Computed values

| formula | symmetry | case | functional | remark | result |
|---|---|---|---|---|---|
| (001) silicon with a Si2N2O overlayer | - | Si dangling bond (backed by three Si, a centre of the Pb family) with N in place of the Si near the interface, 0.9 Å into the Si from interface 1 | HSE06 | one site in one model; shallow levels aren't counted; the defect moves or rebonds away from this site | most stable defect charge state with the Fermi energy at the top of the silicon valence band 2 e; stable charge state at the Si CBM -1 e |
| the reaction TiCl4* + SiI3* → TiCl3* + SiClI3* on Si/Ti-terminated C54-TiSi2(131) (axes a < b < c) | - | - | harmonic transition-state theory on rev-vdW-DF2 | this method missed its lab check on barriers; the saddle has no imaginary mode on a rigid slab; close to its periodic image, so may depend on the cell's size; a much lower path may exist; a reactant or product has no intact minimum; further bonds break past the saddle | log10(kf/s⁻¹) at 200 °C, per site at unit coverages -3.6; log10(kf/s⁻¹) at 300 °C, per site at unit coverages -0.7; log10(kf/s⁻¹) at 400 °C, per site at unit coverages 1.3 |
| Ni2Si | Pnma | Ti impurity, rich limits set by the pure elements or spontaneous vacancies, ignoring other compounds | PBEsol on r2SCAN geometries | the same calculation in r2SCAN missed its lab check | equilibrium activation energy Q for diffusion via Ni vacancies in the Ni-rich limit, measured from its lowest-energy site 4.26 eV; activation energy for Ni-vacancy-mediated diffusion at equilibrium under Si-rich conditions, referenced to the most stable site 1.79 eV |
| amorphous In-Ga oxide (In:Ga = 1:1) | - | O atom (bonded to 2 In and 1 Ga; 3.75 Å from the defect) at interstitial H (charge +1; as a hydroxyl; nearest metals In at 2.7 Å, In at 2.7 Å, In at 2.8 Å, Ga at 3.0 Å and Ga at 3.4 Å) | HSE06 on r2SCAN geometries | such values missed their lab check; a learned potential made the glass | ¹⁷O quadrupole coupling constant (C_Q) 6.80 MHz |
| β-Si3N4 | P63/m | Ti on Si's site next to interstitial H, in its lowest form at each charge | HSE06 | not checked against measurements | relaxation volume at charge +1, Fermi level at the top of the valence band 8.8 Å³; relaxation volume of the defect with charge +1, electron chemical potential at the CBM 11.0 Å³; biaxial strain coefficient of the formation energy ((001) plane, tensile strain positive) in charge state +1, Fermi energy at the valence-band maximum -207 meV/%; strain derivative of the defect formation energy for uniaxial stress along [100] (tensile strain positive), charge state +1, EF at the VBM, minimum over defect orientations -86 meV/%; upper limit over orientations of the formation energy vs. tensile strain slope, uniaxial stress along [100], charge +1, Fermi energy at the valence band edge -44 meV/% |
| MgF2(110) | - | ligand transfer F* + TiCl4 → Cl* + TiFCl3, which hands Cl to a top Mg atom (originally bonded to 5 F), 1.58 nm² cell | rev-vdW-DF2//r2SCAN+rVV10 | not checked against measurements | adsorption energy before reaction (negative if bound) -1.08 eV |
| GaAs | F-43m | (111) slab, 19.6 Å slab, with a stepped cut in a cell of 8.02 × 8.02 Å at 60° | r2SCAN | may depend on the slab's thickness; on a k-mesh that may miss the band edges | calculated electronic gap of the slab including its surface bands 0.17 eV |
| the reaction N2H4* → 2 NH2* on Ru(10-15) precovered with 1.2 dmbd per nm² | - | 1.69 nm² cell, dmbd: 2,3-dimethylbutadiene | optB88-vdW//rev-vdW-DF2 | not checked against measurements | ΔE of reaction with adsorbates at infinite separation -2.59 eV |
| gallium-doped wurtzite Zn0.67Mg0.33O (4.17% of the cation sites) with 2.08% compensating cation vacancies | - | stress-free, one quasi-random Zn29Mg16Ga2O48 cell | HSE06 | the same calculation in r2SCAN+rVV10 missed its lab check | high-frequency dielectric constant perpendicular to the c axis 3.29; electronic dielectric constant along [0001] 3.34 |
| Mo | Im-3m | W_Mo + C_i defect complex, 108-site supercell, 3.94 Å apart, sharing 1 host neighbour, C beside 6 Mo | r2SCAN | not checked against measurements | E_bind (> 0 attractive, < 0 repulsive) -0.032 eV |
| amorphous In-Ga-Zn oxide (In:Ga:Zn = 1:3:6) | - | In atom (neighbours O at 2.02, 2.13, 2.14, 2.23 and 2.29 Å; nearest metal Zn at 3.00 Å; 4.92 Å from the defect) at an O vacancy with one H 2.4 Å away (charge 0; as H on metal; the missing O was bonded to 1 Ga and 2 Zn; the metals nearest to the vacant site are Zn at 1.6 Å, Ga at 1.8 Å, Ga at 2.7 Å, Zn at 2.9 Å and Zn at 3.4 Å) | HSE06 on r2SCAN geometries | not checked against measurements; a learned potential made the glass; this method's Ga and In couplings were 30 to 70% too small in two measured radicals; the isotropic part lacks core polarization; this form is never the stable one in HSE06 | ¹¹⁵In isotropic hyperfine coupling constant 64.8 MHz; A_min(¹¹⁵In) (hyperfine principal value of smallest magnitude) 62.3 MHz; ¹¹⁵In hyperfine interaction along the principal axis of second-strongest coupling 62.6 MHz; principal value of A(¹¹⁵In) with the largest magnitude 69.5 MHz |
| rhombohedral LaAlO3 | R-3c | N on O's site, net spin 0 μB at charge +3 and 1 μB at charge +2, in a metastable form at charge +2 | HSE06 | it has rearranged away from the named sites; one charge is never the lowest (negative U); such barriers missed their lab check, and real ones can be far lower | Eb,p (classical, CC diagram, q = +2 before capture) 2.07 eV |
| W(CH3)6 adsorbed on Si-terminated tetragonal WSi2(112) precovered with 6.4 Cl per nm² | - | 1.24 nm² cell | optB88-vdW//rev-vdW-DF2 | the layer has a lower arrangement that the search missed; may include a further rebuilding of the surface; a rough estimate, and no saddle; the path's top lies elsewhere | penetration energy of the molecule through the preadsorbed layer vs. gas phase 1.86 eV |
| a Si dangling bond (backed by three C) near the interface of nitrided SiO2 on the polar faces of 4H-SiC | - | 0.7 Å into the 4H-SiC from interface 1, the Si face, (0001), of 4H-SiC against nitrided SiO2, total charge 0, reaction: Si• + H2S → Si-SH + H | HISS | one path at one site in one model; the bonds that change differ from those named; the end is hardly a minimum; not checked against measurements | reverse activation energy 0.06 eV; ΔE_rxn 0.11 eV |
| amorphous CaMgSi2O6 | - | one N2 molecule | r2SCAN on r2SCAN+rVV10 geometries | not checked against measurements; a learned potential made the glass; in some cells a lower path may be missing | median percolation barrier for permeation through 5 glass cells, each measured from the free gas 2.22 eV; median diffusion barrier over 5 cells (highest point on the lowest-barrier path through the glass, relative to the lowest-energy site) 2.05 eV |
| hydroxylated m-HfO2(001) at a bridging OH coverage of 7.6 nm⁻² | - | C atom (in C9H17N2Zr; bonded to 3 H, N and Zr) of the adsorbed product of the step O-H* + ZrCp(NMe2)3 → O-Zr(C5H5)(NMe2)2* + HNMe2, coverage 0.95 per nm² | PBEsol ΔSCF on r2SCAN+rVV10 geometries | not checked against measurements; the product may have lower forms | ΔBE(C 1s) relative to C bound to 3 H and N in CpZr(NMe2)3 vapor 0.13 eV |
| monoclinic Ga2O3 | - | Ga-site Co, on the Ga site with 6 O neighbours at a mean 2.00 Å, net spin 2 μB at charge 0 and 3 μB at charge -1, in a metastable form at charge 0 | HSE06 | a lower electronic state was found; such values missed their lab check | PL band width W(0 K) for electron capture by the 0 state 0.62 eV |
| CH3C(CH2)NCCH3 adsorbed on Al/Cu-terminated θ-CuAl2(101) | - | - | optB88-vdW//rev-vdW-DF2 | the same calculation in rev-vdW-DF2 missed its lab check | reaction energy to form it from the gases CH4, NH3 and H2 4.76 eV |
| wurtzite ZnO with Na on 16.7% of the cation sites and Y on 16.7% of the cation sites | - | stress-free, one quasi-random Zn32Na8Y8O48 cell, single domain | r2SCAN+rVV10 | functionals disagree widely | e33 (clamped-ion) -0.45 C m⁻²; ion-relaxation contribution to e33 2.03 C m⁻² |
| In-Zn-O in the amorphous phase (In:Zn at. ratio 1:5) | - | O atom (bonded to 4 Zn; 2.57 Å from the defect) at interstitial H (charge -1; as H on metal; nearest metals Zn at 1.6 Å, Zn at 1.7 Å, Zn at 2.9 Å, Zn at 3.2 Å and Zn at 3.2 Å) | r2SCAN | not checked against measurements; a learned potential made the glass; usually not the lowest form at this charge; includes a lasting rearrangement of the glass; without the cell's charged background, about 0.2 eV higher per unit of positive charge; with the core hole its sign may differ | O 1s binding energy shift in the initial-state approximation, relative to the O mean in the pristine film -0.32 eV; initial-state O 1s core-level binding energy shift relative to the same atom in the defect-free structure -0.18 eV |
| ordered Mg0.5Zn0.5O | Pmc21 | O-site Si, an ordered alloy, on the 2a site with 2 Mg + 2 Zn neighbours at a mean 1.98 Å, with the pure elements as reservoirs | rev-vdW-DF2 with HSE06 band edges | an unsure finite-size correction; not checked against measurements | E_form (EF at midgap) 3.10 eV; lowest-formation-energy charge state at midgap 4 e |
| unsupported (100) slab of rutile SnO2 (space group P42/mnm) containing 6 cation layers | - | 2×1 cell, with 2 NH3 taken up on each face per 30 Å² cell | r2SCAN+rVV10 | not checked against measurements; sensitive to the arrangement of H | absolute difference in E_vac between the top and bottom surfaces 0.02 eV |
| H-covered Ge(111) with one adatom bound to each topmost Ge | - | etch step (*Ge)3GeBr + HBr(g) → (*Ge)2GeBr2 + *GeH (HBr breaking the Ge-Ge back bond), 1.25 nm² cell | HSE06-D3(BJ)//r2SCAN+rVV10 | not checked against measurements | reactant adsorption energy (negative if bound) -0.29 eV; energy of the product state with respect to the non-interacting reactants 0.45 eV |
| diffusion of the Si vacancy along the coincidence interface of tetragonal WSi2(110) with N-terminated TiN(111) | - | matched at 4:9 surface cells, rotated by 0.2°, TiN strained by 1.2% and 0.4% | r2SCAN | this method missed its lab check; an idealized interface | migration barrier in the easiest direction minus the bulk's, plus the segregation energy -0.27 eV |
| MgZnSe2 | P-4m2 | Sr on Mg's site, an ordered alloy, with the pure elements as reservoirs | r2SCAN+rVV10 with HSE06 band edges | not converged with the cell's size; not checked against measurements | E_form (EF at midgap) -0.29 eV; lowest-formation-energy charge state at midgap 0.00 e |
| nonpolar o-phase (Pbcn) ZrO2 (100) film with 6 layers of metal ions and vacuum on both sides | - | indexed on a 5.0 × 5.6 × 5.2 Å cell, with 1 × (O replaced by NH) on each face per 29 Å² cell | HSE06 on r2SCAN+rVV10 geometries | this method missed its lab check; the Pbcn crystal isn't quite a minimum; it may have no barrier to the lower form; sensitive to the arrangement of H; only metastable; the k-mesh can miss a band edge | IP (bulk VBM, average of both sides) 7.47 eV |
| low-cristobalite SiO2(101) with 4.9 single silanol groups per square nanometre | - | reaction O-SiH2(NEt2)* + OH → O-SiH(NEt2)(OH)* + H (ligand's substitution by a radical; following O-H* + SiH2(NEt2)2 → O-SiH2(NEt2)* + HNEt2; the grafted Si is bonded to one O of the surface), 1.63 nm² cell | rev-vdW-DF2//r2SCAN+rVV10 | not checked against measurements; includes a rearrangement after desorption | desorption energy E_des (gaseous product) -0.06 eV |
| the reaction Al(CH3)BrCl* → Al(CH3)Cl* + Br* on Al-terminated D023-ZrAl3(110) | - | - | RPBE//rev-vdW-DF2 | this method puts whole depositions too far uphill | ΔE of reaction with adsorbates at infinite separation -0.13 eV |
| amorphous In-Ga-Zn-O (In:Ga:Zn = 2:1:2) | - | In atom (with a share of the trapped electrons; neighbours O at 2.10, 2.24, 2.28 and 2.46 Å; nearest metal Ga at 2.62 Å; 2.2 Å from the defect) at an O vacancy holding one H (charge -1; as H on metal; the missing O was bonded to 3 In and 1 Ga; nearest metals Ga at 1.8 Å, In at 2.2 Å, In at 2.4 Å, In at 2.5 Å and Ga at 3.4 Å) | HSE06 ΔSCF on r2SCAN geometries | not checked against measurements; a learned potential made the glass; it may ionize in a larger cell; metals trap two of the electrons, and in HSE06 such forms are almost never as stable as charge +1; without the cell's charged background, about 0.2 eV higher per unit of positive charge | ΔBE(In 3d) relative to the In mean in the defect-free film -0.43 eV |
| diamond cubic Si | Fd-3m | Cl at an interstitial site neighboring substitutional Bi, net spin 0 μB at charge +2 and 1 μB at charge +1 | r2SCAN | one charge is never the lowest (negative U); the pair isn't bound at some charges; such barriers missed their lab check, and real ones can be far lower | Eb,p (classical, CC diagram, q = +1 before capture) 0.04 eV |
| clean copper (111) surface | - | reaction C5H5* → C5H4* + H* (ligand's decomposition on a metal; following CpH → C5H5* + H), 0.88 nm² cell | RPBE//r2SCAN+rVV10 | - | activation energy barrier (Ea) 1.94 eV; reverse activation energy 0.73 eV |
| Ta-terminated (0001) face of θ-TaN | - | ordered monolayer of the thiol C8H18S (R-SH → RS* + ½ H2, R = octyl), 3.84 molecules per nm², 2 per cell | rev-vdW-DF2 | not checked against measurements | bare-substrate work function 5.29 eV |